Within DFT-PBEsol, ordered In₀.₂₅Al₀.₇₅P₀.₇₅As₀.₂₅ in Pmm2, No. 25 (P = 3 GPa) (remark: without LO-TO splitting) is found to have a highest-frequency Γ mode without LO–TO splitting of 454 cm^-1.